DFT results

Calculations on EuPO3F [P21/m] with r2SCAN+rVV10 (remark: the magnetic order is undecided) yield a net magnetization of 1.17 μB/atom.
Calculations on RbPbCl3 [Pnma] with r2SCAN+rVV10 yield a net magnetization of 0.00 μB/atom.
Calculations on titanium rhodium aluminum germanide (Ti2Rh4AlGe) [P4/nmm, #129] with r²SCAN yield a net magnetization of 0.00 μB/atom.
Calculations on the Ca-Ni-Zn compound CaNi4Zn [F-43m, #216] with PBEsol yield a net magnetization of 0.00 μB/atom.
Calculations on potassium lutetium niobium oxide (KLuNb2O7) [I-4m2, #119] with HSE06 yield a net magnetization of 0.00 μB/atom.
Calculations on CdSbAsO6 [P312, #149] with r2SCAN+rVV10 yield a net magnetization of 0.00 μB/atom.
With r2SCAN+U, we obtain for sodium copper iron oxide (Na3Cu2Fe2O8) [Pm, #6] (remark: the magnetic order is undecided) a net magnetization of 0.20 μB/atom.
With r²SCAN, we obtain for CaThTa2O8 [P2] a net magnetization of 0.00 μB/atom.
With r²SCAN, we obtain for potassium lead iodide (K2PbI4) [I4/mmm, #139] a net magnetization of 0.00 μB/atom.
Calculations on rubidium palladium chromium fluoride (RbPdCrF6) [Imma, #74] with r²SCAN yield a net magnetization of 0.11 μB/atom.
Calculations on zinc beryllium nitride (ZnBe2N2) [I-4m2, #119] with HSE06 yield a net magnetization of 0.00 μB/atom.
Calculations on Ge2Sb2Te5 [P3m1] with rev-vdW-DF2 yield a net magnetization of 0.00 μB/atom.